Computed values

crystal  case  method  remark  energy difference from the wurtzite phase, E − E_wurtzite [meV per formula unit]
layered hexagonal ZnS alloyed with Cd (16.7% of the cation sublattice), flat layers imposed  stress-free, one quasi-random Zn40Cd8S48 cell  r2SCAN  not checked against measurements  318.8